First-principles data

Q: What does r2SCAN+U give for CoAs2O6 (P-31m)?
A: The modulus of rigidity is 86.3 GPa, the E-modulus is 221 GPa, the Poisson ratio (ν) is 0.28, the ρ_calc is 5.66 g/cm3, the incompressibility K is 157 GPa and the A^U is 0.74.

Q: What does r2SCAN+rVV10 give for K2Pr4O2Cl9 (P21/m)?
A: The magnitude of the O quadrupole coupling constant is 0.718 MHz and the position of the highest-frequency peak in the oxygen NQR spectrum is 0.205 MHz.

Q: What does HSE06 give for Fr5AuO2Te (P4/mmm)?
A: The calculated band-gap energy is 1.80 eV.

Task: estimate the r2SCAN result for NbWB (Cmcm).
Answer: reflectance at 450 nm 49 %, reflectance at 550 nm 54 %, reflectance at 633 nm 54 % and reflectance at 650 nm 55 %